DFT results

As measured, Ti (phase not stated) has a mean surface energy of 1.7 J/m² (high temperature, printed temperature unit doubtful). The (001) face of titanium (Ti) in Fm-3m, No. 225 (film 8.1 angstroms in thickness) was studied in DFT-PBEsol, where its surface formation energy equals 1.8 J/m^2.